{"compound": "ordered Mg0.125Cd0.125Hg0.5Zn0.25Te", "space_group": "Cm", "method": "DFT (r2SCAN)", "atomic volume [Å3/atom]": 33.5}
{"compound": "ordered LaNi2Ge0.5Si1.5", "space_group": "P-4m2", "system": "neutral La monovacancy (V_La), 30-atom cell, chemical potentials of the pure elements", "method": "hybrid DFT (HSE06)", "remark": "doubtful: it includes the strain energy of another functional's geometry", "formation energy E_f [eV]": 4.94}
{"compound": "SrIn5", "space_group": "F-43m", "system": "neutral Sr monovacancy (V_Sr), 24-site supercell, μ_In at the In-rich limit", "method": "OFR2", "remark": "doubtful: it includes the strain energy of another functional's geometry", "formation energy E_f [eV]": 0.97}
{"compound": "SbSeCl", "space_group": "R-3m", "system": "two-dimensional (2D) nanosheet, 2-layer", "method": "r2SCAN+D3(BJ)", "directionally averaged hole effective mass (harmonic mean) [mₑ]": 1.021}
{"compound": "Au8Ga2Sb(110) slab", "space_group": "C2/m", "system": "7.5 Å slab", "method": "rev-vdW-DF2", "remark": "doubtful: the cells may differ in a second way, such as a distortion that only some of them made, so their differences needn't come from the stated change", "work function Φ [eV]": 4.90}
{"compound": "BaSrPt", "space_group": "F-43m", "system": "Al substituting for Pt, 1 in 8", "method": "hybrid DFT (HSE06)", "remark": "doubtful: the moment doesn't fit the electron count, so bands are partly filled on this k-mesh", "calculated HOMO-LUMO gap [eV]": 0.000, "M_tot per cell [μB]": 1.75, "largest single-site spin moment (m_max) [μB]": 0.070}
{"compound": "ZrTi2TaGe2", "space_group": "P4mm", "method": "DFT (PBEsol)", "average DOS within approximately ±0.4 eV of the Fermi level [states/eV per atom]": 0.690, "VRH shear modulus G [GPa]": 72.23, "VRH-averaged elastic modulus E [GPa]": 188.0, "c11 [GPa]": 208.9, "c12 [GPa]": 153.9, "c13 [GPa]": 96.72}
{"compound": "VMo6", "space_group": "R-3m", "method": "SevenNet-l3i5 (machine-learned potential)", "lowest optical phonon frequency at Γ (imaginary shown as negative) [cm^-1]": 112.4}